In2Mg in I4/mmm, tetragonal, wavelength: 633, thickness: 10
functional: PBEsol
mean absorption of a small sphere in water from 400 to 700 nm: 3.6 μm² per μm³
mean absorption of a small sphere in water from 700 to 1350 nm: 1.0 μm² per μm³
mean ε2 of the transitions between bands from 800 to 2500 nm: 58.5

RhLu4I5 in C2/m, monoclinic
functional: r2SCAN+rVV10
mean absorption of a small sphere in water from 400 to 700 nm: 9.2 μm² per μm³

Al2Pd2Ca in I4/mmm, tetragonal, wavelength: 633, thickness: 10
functional: PBEsol
mean absorption of a small sphere in water from 400 to 700 nm: 35.1 μm² per μm³
mean absorption of a small sphere in water from 700 to 1350 nm: 2.2 μm² per μm³
mean ε2 of the transitions between bands from 800 to 2500 nm: 46.9

IrPd3Te4 in P-3m1, trigonal, wavelength: 633, thickness: 10
functional: r2SCAN
mean absorption of a small sphere in water from 400 to 700 nm: 28.8 μm² per μm³
mean absorption of a small sphere in water from 700 to 1350 nm: 4.0 μm² per μm³
mean ε2 of the transitions between bands from 800 to 2500 nm: 50.3